First-principles data

MoReS4 (#187) | DFT-r2SCAN | density of states within about 0.2 eV of the Fermi energy 0.561 states/eV per atom
delta-HfN | RPBE | density of states within about 0.2 eV of the Fermi energy 0.322 states/eV per atom | Fermi velocity averaged over the Fermi surface 10.38 10⁵ m/s
Ag2Cu2Al (#71), +2.4% biaxial strain in the (100) plane | DFT-PBE | density of states within about 0.2 eV of the Fermi energy 0.270 states/eV per atom | E_strain 6.699 meV per atom | direction-averaged in-plane stress σ_ip (positive for tension) 3.117 GPa
Bi2IrCoO6 (P4mm) | DFT-r2SCAN | density of states within about 0.2 eV of the Fermi energy 0.539 states/eV per atom | spin polarization near the Fermi level -84.83 % | maximum spin magnetic moment on a single atom 2.674 μB
tetragonal BaFe2As2 (#139) | DFT-PBEsol (remark: doubtful) | density of states within about 0.2 eV of the Fermi energy 0.662 states/eV per atom
IrO2, free-standing 2D crystal, +1% biaxial strain in its plane | r²SCAN+SOC | density of states within about 0.2 eV of the Fermi energy 0.946 states/eV per atom | E_strain 3.432 meV per atom | average in-plane stress (tensile positive) 2.047 N/m
WVS2Se2 (#156) | rev-vdW-DF2 | density of states within about 0.2 eV of the Fermi energy 0.333 states/eV per atom | spin polarization near the Fermi level -32.74 % | maximum spin magnetic moment on a single atom 0.697 μB
YAsSe2Te2 (P-6m2) | PBE+D3(BJ) | density of states within about 0.2 eV of the Fermi energy 0.616 states/eV per atom